Computed values

[DD-r2SCANH+SOC] hafnium oxide (HfO2) in P4_2/nmc: computed band gap = 7.15 eV [experimental value: HfO2 (amorphous): band gap = 5.7 eV (electron energy loss spectroscopy)]
[DFT (r2SCAN)] CaB2HfO6 in R-3c: computed band gap = 5.75 eV
[B1WC] Ga4CO4 in I-4, +1% [110] uniaxial strain: computed band gap = 3.36 eV
[DFT (r2SCAN)] InAl3Sb2As2 in Cm: computed band gap = 0.40 eV
[hybrid DFT (HSE06)] Ti2SbP in P6_3/mmc, with the lattice vectors of Zr2SbP: computed band gap = 0.00 eV
[revM06] GaAl3N2P2 in Pm, +4.5% [001] uniaxial strain: computed band gap = 2.74 eV
[PBEsol+DMFT] RbMoTeO6 in P312, -0.5% [0001] uniaxial strain: computed band gap = 0.00 eV
[DFT (PBEsol)] InGa2P2Sb in Imm2 (remark: doubtful: the gap is so narrow that the bands may be crossed or inverted): computed band gap = 0.08 eV
[DFT (r2SCAN)] La3CuN in P4/mmm: computed band gap = 0.00 eV
[TASK] RbNaZn2Sb2 in P-3m1, with the lattice vectors of RbNaZn2As2: computed band gap = 1.11 eV
[N12] LaZnAl in Imm2: computed band gap = 0.00 eV
[DFT (LDA)] Sn2Si7Ge in Cm: computed band gap = 0.20 eV
[hybrid DFT (HSE06)] InAl2P2Sb in P3m1 (remark: doubtful): computed band gap = 0.22 eV
[WC] PbCaS2 in R-3m: computed band gap = 1.71 eV
[r2SCAN+rVV10] GaAlB3N5 in R3m, at 10 GPa: computed band gap = 2.74 eV
[hybrid DFT (HSE06)] rutile germanium dioxide, [001], [100] shear strain component = +4.5%: computed band gap = 3.83 eV [experimental value: unstrained GeO2 (rutile, P42/mnm): optical gap = 5.35 eV (direct-allowed transition)]
[HSE06+D3(BJ)] Hf2ZrS2Se4 in C2/m, -3% biaxial strain in (001), no Poisson relaxation: computed band gap = 0.48 eV
[r2SCAN+D4] Lu2O3 in C2/m: computed band gap = 4.39 eV [experimental value: Lu2O3 (Ia-3): band gap = 5.5 eV]
[hybrid DFT (HSE06)] RbIrSe2 in R3m, with the lattice vectors of KIrSe2: computed band gap = 2.00 eV
[r2SCAN+rVV10] ZrPt2S2Se4 in P3m1, [11-20], [1-100] shear strain component = +4.5%: computed band gap = 0.00 eV
[hybrid DFT (HSE06)] CsLaS2O8 in P-3m1: computed band gap = 6.88 eV
[hybrid DFT (HSE06)] Hf4CoPd in P4/mmm: computed band gap = 0.00 eV
[DFT (PBEsol)] Nb2BSb in P6_3/mmc, with the lattice vectors of Nb2BAs: computed band gap = 0.00 eV
[DFT (PBEsol)] CsIrSe2 in P63/mmc: computed band gap = 0.91 eV
[hybrid DFT (HSE06)] Al7P4Sb3 in R3: computed band gap = 1.89 eV
[hybrid DFT (HSE06)] PbHgSe2 in P3m1: computed band gap = 0.83 eV
[HISS] Hf3Al2B4 in R32, +1.6% strain along the [1-100] axis, no transverse cell relaxation: computed band gap = 0.00 eV
[DFT (PBEsol)] RbAg3Te2 in P-3m1, -0.8% biaxial strain parallel to (0001): computed band gap = 1.39 eV
[hybrid DFT (HSE06)] Ca2ZnPtN in P4/mmm: computed band gap = 0.00 eV
[DFT (r2SCAN)] MgSe2 in I4/mcm: computed band gap = 0.22 eV
[DFT (PBEsol)] Sr2LuWO6 in C2/m, [100], [010] shear strain component = +2.25%: computed band gap = 0.00 eV
[DFT (r2SCAN)] Pt3In in P63/mmc: computed band gap = 0.00 eV [experimental value: Pt3In (Cu3Au type, Pm-3m): band gap = 0 eV (a metal, no gap)]